DFT results

Compound	System	Method	Remark	Result
regular C-C bond with an added H atom near the SiO2/polar-face 4H-SiC interface (model 4)	1.1 Å deep in 4H-SiC, interface 1, Si-face (0001) 4H-SiC/SiO2	HISS	one site in one model; not checked against measurements	binding energy with respect to atomic H (positive = exothermic binding), q = 0 → 0 1.58 eV; binding energy with respect to atomic H (positive = exothermic binding), q = -1 → -1 3.58 eV; binding energy relative to an isolated H atom with the Fermi level at midgap of 4H-SiC (positive = bound) 1.58 eV; hydrogen binding energy referenced to the isolated atom in the n-type limit (Fermi energy at the CBM of 4H-SiC, positive if favorable) 2.58 eV
amorphous In-Ga oxide (In:Ga = 2:1)	O atom (of a hydroxyl; neighbours Ga at 1.90 Å (which has 5 O), In at 2.19 Å (5 O); H at 0.981 Å; 0.98 Å from the defect) at interstitial H (charge -1; as a hydroxyl; nearest metals Ga at 2.3 Å, Ga at 2.4 Å, In at 2.6 Å, In at 2.8 Å and Ga at 3.0 Å)	HSE06 ΔSCF on r²SCAN geometries	a learned potential made the glass; it may ionize in a larger cell; metals trap two of the electrons, and in HSE06 such forms are almost never as stable as charge +1; includes a lasting rearrangement of the glass; without the cell's charged background, about 0.2 eV higher per unit of positive charge	ΔBE(O 1s) relative to the O mean in the defect-free film 0.24 eV
amorphous HfO2 with a surface fluorine density of 6.7 nm⁻²	Cl atom (in ClF; bonded to F) of reacted ClF3 (split into ClF2 (on Hf) and F (on Hf)), coverage 0.84 × 10¹⁴ cm⁻²	r²SCAN on r²SCAN+rVV10 geometries	one small patch, and a learned potential made the glass; the surface is metastable, as it has a lower form; other products may be lower	ground-state Bader charge of Cl 0.37 e
(2×1)-reconstructed Si0.5Ge0.5(100) surface with each dimer atom capped by a single H	band of the C-C stretch of CH3 bonded to C (mixed with the N-C stretch of CH2 bonded to C and N; the lower in wavenumber of 2 such; 2 modes per cell) at the reacting site after the step Si-H* + Hf(NEtMe)4 → Si-Hf(NEtMe)3* + HNEtMe, simulation cell of 1.2 nm²	r²SCAN+rVV10	one random arrangement of the alloy; the product may have lower forms	d_avg of the bonds involved in the stretching mode 1.526 Å; Cartesian IFC between the bonded atoms in the bond direction 17.4 eV/Å²; relative contribution of the named vibration to the band 32 %